{"compound": "elementary step Al(CH3)2Cl* → Al(CH3)2* + Cl* on NiAl(110) (Al/Ni termination, PF3 precoverage 3.2 nm⁻²)", "system": "A = 0.94 nm²", "method": "harmonic transition-state theory on optB88-vdW//rev-vdW-DF2", "remark": "the same calculation in rev-vdW-DF2 missed its lab check on clean surfaces' barriers; no saddle was found on the path; may be too fast, as any rise to the separated fragments isn't counted", "log10 of the reaction probability per collision from the gas (300 °C, if the layer doesn't block it)": -0.1}
{"compound": "reaction Pt(CH3)3(Cp)* → Pt(CH2)(CH3)2(Cp)* + H* on Si-terminated PtSi(011) (axes b < a < c) precovered with 5.7 I per nm²", "system": "A = 1.58 nm²", "method": "harmonic transition-state theory on rev-vdW-DF2", "remark": "this method missed its lab check on clean surfaces' barriers; may be too fast, as any rise to the separated fragments isn't counted", "log10 of the reaction probability per collision from the gas (300 °C, if the layer doesn't block it)": -22.7}
{"compound": "the reaction HCHO* → CH2* + O* on Ru(0001) precovered with 2.9 CH2CHCH2 per nm²", "system": "1.02 nm² cell", "method": "harmonic transition-state theory on r2SCAN+rVV10//rev-vdW-DF2", "remark": "the same calculation in rev-vdW-DF2 missed its lab check on clean surfaces' barriers; any barrier to entering the layer is left out", "log10 of the reaction probability per collision from the gas (300 °C, if the layer doesn't block it)": 0.0}
{"compound": "decomposition of surface-bound BH3 to surface-bound BH2 and H on Ir(211) with 14.6 coadsorbed F atoms per nm²", "system": "A = 1.09 nm²", "method": "harmonic transition-state theory on rev-vdW-DF2", "remark": "this method missed its lab check on clean surfaces' barriers; the layer has a lower arrangement that the search missed; the barrier may be far too high, as the path may not begin at the reactant's lowest pose; the saddle has no imaginary mode on a rigid slab; the layer rearranges into a higher form than its reference, and a lower one may exist; any barrier to entering the layer is left out; the saddle is mainly another motion than the bond's breaking", "log10 of the reaction probability per collision from the gas (300 °C, if the layer doesn't block it)": 0.0}
{"compound": "decomposition of surface-bound NH3 to surface-bound NH2 and H on Mo(321) with 7.2 coadsorbed Br atoms per nm²", "system": "A = 1.11 nm²", "method": "harmonic transition-state theory on optB88-vdW//rev-vdW-DF2", "remark": "the same calculation in rev-vdW-DF2 missed its lab check on clean surfaces' barriers; any barrier to entering the layer is left out", "log10 of the reaction probability per collision from the gas (300 °C, if the layer doesn't block it)": -1.7}
{"compound": "dissociation of adsorbed BH3 to adsorbed BH2 and H on Rh(211) with 1.7 preadsorbed acetylacetonate ligands per nm²", "system": "1.78 nm² cell, acac: acetylacetonate", "method": "harmonic transition-state theory on rev-vdW-DF2", "remark": "this method missed its lab check on clean surfaces' barriers; any barrier to entering the layer is left out", "log10 of the reaction probability per collision from the gas (300 °C, if the layer doesn't block it)": 0.0}
{"compound": "reaction Al(N(CH3)2)3* → Al(N(CH3)2)2* + N(CH3)2* on Al-terminated RuAl(100) precovered with 3.1 N(CH3)2 per nm²", "system": "A = 1.61 nm²", "method": "harmonic transition-state theory on optB88-vdW//rev-vdW-DF2", "remark": "the same calculation in rev-vdW-DF2 missed its lab check on clean surfaces' barriers; the layer rearranges into a higher form than its reference, and a lower one may exist; the search may have missed a lower arrangement of the layer; any barrier to entering the layer is left out; may be too fast, as any rise to the separated fragments isn't counted", "log10 of the reaction probability per collision from the gas (300 °C, if the layer doesn't block it)": 0.0}
{"compound": "NH3* dissociation into NH2* and H* on Si-terminated TaSi2(10-12) with 7.9 preadsorbed N atoms per nm²", "system": "A = 1.53 nm²", "method": "harmonic transition-state theory on optB88-vdW//rev-vdW-DF2", "remark": "the same calculation in rev-vdW-DF2 missed its lab check on clean surfaces' barriers; the barrier may be too high, as the path starts above the reactants' lowest state; the surface itself rearranges; the layer rearranges into a higher form than its reference, and a lower one may exist; the search may have missed a lower arrangement of the layer; may include a further rebuilding of the surface; any barrier to entering the layer is left out", "log10 of the reaction probability per collision from the gas (300 °C, if the layer doesn't block it)": -2.4}
{"compound": "reaction RhCl(CO)2* → Rh(CO)2* + Cl* on Si-terminated MnP-type RhSi(011) (axes b < a < c) precovered with 12.6 Si per nm²", "system": "A = 1.58 nm²", "method": "harmonic transition-state theory on rev-vdW-DF2", "remark": "this method missed its lab check on clean surfaces' barriers; the saddle has no imaginary mode on a rigid slab; the search may have missed a lower arrangement of the layer; the saddle is mainly another motion than the bond's breaking; may be too fast, as any rise to the separated fragments isn't counted", "log10 of the reaction probability per collision from the gas (300 °C)": 0.0}
{"compound": "the reaction SiH3N(CH3)2* → SiH2N(CH3)2* + H* on Si-terminated IrSi(011) (axes b < a < c) precovered with 3.8 N(CH3)2 per nm²", "system": "1.57 nm² cell", "method": "harmonic transition-state theory on optB88-vdW//rev-vdW-DF2", "remark": "the same calculation in rev-vdW-DF2 missed its lab check on clean surfaces' barriers; the layer rearranges into a higher form than its reference, and a lower one may exist; any barrier to entering the layer is left out; may be too fast, as any rise to the separated fragments isn't counted", "log10 of the reaction probability per collision from the gas (300 °C, if the layer doesn't block it)": -3.8}
{"compound": "the reaction SiH3CH3* → SiH2CH3* + H* on Si-terminated CoSi2(111) precovered with 3.6 CO per nm²", "system": "1.12 nm² cell", "method": "harmonic transition-state theory on rev-vdW-DF2", "remark": "this method missed its lab check on clean surfaces' barriers; any barrier to entering the layer is left out", "log10 of the reaction probability per collision from the gas (300 °C, if the layer doesn't block it)": -4.8}
{"compound": "SiHCl3* → SiHCl2* + Cl* reaction on Ru-precovered (16.5 Ru/nm²) RuSi(110) of CsCl type with Ru/Si termination", "system": "A = 0.97 nm²", "method": "harmonic transition-state theory on rev-vdW-DF2", "remark": "this method missed its lab check on clean surfaces' barriers; the program warned about an electronic state; the saddle is mainly another motion than the bond's breaking; further bonds break past the saddle", "log10 of the reaction probability per collision from the gas (300 °C)": 0.0}
{"compound": "reaction Si3H8* → SiH3SiH2* + SiH3* on Si-terminated NbSi2(10-12) precovered with 7.8 CH3 per nm²", "system": "A = 1.53 nm²", "method": "harmonic transition-state theory on r2SCAN+rVV10//rev-vdW-DF2", "remark": "the same calculation in rev-vdW-DF2 missed its lab check on clean surfaces' barriers; the saddle has no imaginary mode on a rigid slab; the surface itself rearranges; the layer rearranges into a higher form than its reference, and a lower one may exist; may include a further rebuilding of the surface; further bonds break past the saddle", "log10 of the reaction probability per collision from the gas (300 °C, if the layer doesn't block it)": -13.4}
{"compound": "the reaction Si3H8* → SiH3SiH2SiH2* + H* on Si-terminated Mo3Si(110) precovered with 14.8 F per nm²", "system": "1.35 nm² cell", "method": "harmonic transition-state theory on optB88-vdW//rev-vdW-DF2", "remark": "the same calculation in rev-vdW-DF2 missed its lab check on clean surfaces' barriers; the layer has a lower arrangement that the search missed; the surface itself rearranges; counts from the reactant's rearranged layer; the top may be too high, as its layer is in a higher form than the reactant's; may include a further rebuilding of the surface; any barrier to entering the layer is left out", "log10 of the reaction probability per collision from the gas (300 °C, if the layer doesn't block it)": -7.2}
{"compound": "the reaction SiH3N(CH3)2* → N(CH3)2* + SiH3* on Si-terminated C54-TiSi2(111) precovered with 17.6 Ti per nm²", "system": "1.36 nm² cell", "method": "harmonic transition-state theory on r2SCAN+rVV10//rev-vdW-DF2", "remark": "the same calculation in rev-vdW-DF2 missed its lab check on clean surfaces' barriers; the program warned about an electronic state; may be too fast, as any rise to the separated fragments isn't counted", "log10 of the reaction probability per collision from the gas (300 °C)": 0.0}
{"compound": "reaction Cu(hfac)(cod)* → Cu(cod)* + hfac* on Al-terminated θ-CuAl2(001) precovered with 1.6 CH3CH(CH2)CH3 per nm²", "system": "1.83 nm² cell, cod: 1,5-cyclooctadiene, hfac: hexafluoroacetylacetonate", "method": "harmonic transition-state theory on r2SCAN+rVV10//rev-vdW-DF2", "remark": "the same calculation in rev-vdW-DF2 missed its lab check on clean surfaces' barriers; the layer has a lower arrangement that the search missed; the layer rearranges into a lower form than its reference; no saddle was found on the path; may be too fast, as any rise to the separated fragments isn't counted", "log10 of the reaction probability per collision from the gas (300 °C, if the layer doesn't block it)": 0.0}
{"compound": "cleavage of SiH2I2* into SiHI2* + H* on a tetragonal WSi2(112) slab terminated by Si and pre-covered by 6.4 CH per nm²", "system": "A = 1.24 nm²", "method": "harmonic transition-state theory on RPBE//rev-vdW-DF2", "remark": "the surface itself rearranges; the layer rearranges into a higher form than its reference, and a lower one may exist; any barrier to entering the layer is left out; the saddle is mainly another motion than the bond's breaking", "log10 of the reaction probability per collision from the gas (300 °C, if the layer doesn't block it)": -13.7}
{"compound": "cleavage of SiH2I2* into SiHI2* + H* on a tetragonal MoSi2(112) slab terminated by Si and pre-covered by 9.7 CO per nm²", "system": "A = 1.24 nm²", "method": "harmonic transition-state theory on rev-vdW-DF2", "remark": "this method missed its lab check on clean surfaces' barriers; the layer has a lower arrangement that the search missed; the surface itself rearranges; counts from the reactant's rearranged layer; the top may be too high, as its layer is in a higher form than the reactant's; may include a further rebuilding of the surface", "log10 of the reaction probability per collision from the gas (300 °C, if the layer doesn't block it)": -30.9}
{"compound": "dissociation Si2H6* → SiH3SiH2* + H* on the mixed Ni/Si-terminated NiSi(111) surface precovered with 1.9 dmap per nm²", "system": "1.54 nm² cell, dmap: 1-dimethylamino-2-propoxide", "method": "harmonic transition-state theory on rev-vdW-DF2", "remark": "this method missed its lab check on clean surfaces' barriers; the layer has a lower arrangement that the search missed; the surface itself rearranges", "log10 of the reaction probability per collision from the gas (300 °C, if the layer doesn't block it)": -0.7}
{"compound": "reaction Sc(Me-amd)Cp2* → Sc(cyclo[CCHCHCHCH])(Me-amd)(Cp)* + H* on Sc/Si-terminated ScSi(010) (axes c < a < b)", "system": "Me-amd: N,N'-dimethylacetamidinate", "method": "harmonic transition-state theory on RPBE//rev-vdW-DF2", "log10 of the reaction probability per collision from the gas (300 °C)": -16.2}